First-principles data

RPBE on r2SCAN geometries run on Rh on W's site in amorphous W36Si14N50, mean over sites (remark: not checked against measurements; a learned potential made the glass; other atoms move most in some hops; the glass settled further at some sites; sites were chosen for an easy hop of the host's atom) finished: barrier to hop into a neighbouring W vacancy = 0.95 eV
PBEsol on r2SCAN geometries run on amorphous WN with one W atom replaced by Be, mean over sites (remark: not checked against measurements; a learned potential made the glass; only 1 site gave a value; sites were chosen for an easy hop of the host's atom) finished: barrier to hop into a neighbouring W vacancy = 0.29 eV
RPBE on r2SCAN geometries run on Pt on W's site in amorphous WN, mean over sites (remark: not checked against measurements; a learned potential made the glass; some hops end in hardly any well; some hops don't start from their lowest state; sites were chosen for an easy hop of the host's atom) finished: barrier to hop into a neighbouring W vacancy = 1.05 eV
r²SCAN run on amorphous W39Si23N38 with one W atom replaced by Rh, mean over sites (remark: not checked against measurements; a learned potential made the glass; sites were chosen for an easy hop of the host's atom) finished: barrier to hop into a neighbouring W vacancy = 1.28 eV
PBEsol on r2SCAN geometries run on amorphous WSi2 with one W atom replaced by Ag, mean over sites (remark: not checked against measurements; a learned potential made the glass; other atoms move most in some hops; some hops end in hardly any well; sites were chosen for an easy hop of the host's atom) finished: barrier to hop into a neighbouring W vacancy = 0.71 eV